Simulation summary

PW91 gives a BrHg2P(11-20) slab in R3m (thickness t = 8.7 Å) an IP of 5.51 eV.

PBE gives a free-standing 2D crystal of germanium monoselenide an IP of 4.21 eV.

LDA predicts that the (010) surface of TiSiN2O in Cc (5.8 Å film) has an IP of 5.56 eV.

HSE06@PBE gives an ordered Ga0.5Al0.5N(11-20) slab in P3m1 (thickness t = 4.8 Å) an IP of 6.31 eV.

r2SCAN predicts that the (001) surface of rock-salt MgSe in Fm-3m (10.9 Å film) has an IP of 5.63 eV.

PBEsol gives an ordered Cd0.5Hg0.5Te(1 0 0) slab in Pmn21 (thickness t = 6.9 Å) an IP of 5.30 eV.

LDA predicts that an ordered In0.5Al0.5As0.5P0.5(11-20) slab in P3m1 (thickness t = 8.2 Å) has an IP of 5.64 eV.

TPSS predicts that an ordered In0.25Ga0.75As0.75Sb0.25(0 1 0) slab in Cm (thickness t = 10.4 Å) has an IP of 4.81 eV.